DFT results

| compound | case | theory | remark | d(W–Cl) of the reacting pair at the TS [angstrom] | d(W–Ti) of the reacting pair at the TS [angstrom] | d(Cl–Ti) of the reacting pair at the TS [angstrom] |
|---|---|---|---|---|---|---|
| bare TiN(100) slab | reaction WOCl4 → WOCl3* + Cl* at a full inhibitor layer of butanethiol (bound by BuSH → C4H9S* + ½ H2; 5.6 per nm²), less one molecule per cell,, 1.78 nm² supercell | r2SCAN+rVV10 | other bonds change too; the inhibitors move aside, over an unknown barrier; the reference layer relaxed to a lower form | 3.17 | 3.47 | 4.94 |